{"compound": "Ba4Au2AsP", "space_group": "P2/m", "method": "r²SCAN", "volume [Å³ per atom]": 37}
{"compound": "tetragonal WFe₃Si₂", "space_group": "P4/mmm, #123", "method": "GGA-PBEsol", "volume [Å³ per atom]": 11}